Computed values

formula, symmetry, functional, VB1–VB2 splitting in the spin channel of the VBM [eV]
Na₂AgTiF₈ (sodium silver titanium fluoride), Cmmm, r2SCAN, 0.44
ordered Rb₀.₅Li₀.₅NpSe₂, Cmcm, r²SCAN+rVV10, 0.10
alpha-manganese(II) telluride, -, r2SCAN, 0.00
calcite-type ferric borate, -, r²SCAN+U, 0.33
Fr₂NbAt₆, I4/mmm, r²SCAN+rVV10, 0.52
cubic perovskite AgNiF₃, -, r²SCAN+U, 0.00
NaCu₂UCl₈ (sodium copper uranium chloride), P1̄, r²SCAN+U, 0.14
RbFe₂AuBr₈ (rubidium iron gold bromide), P1̄, r²SCAN+U+rVV10, 0.03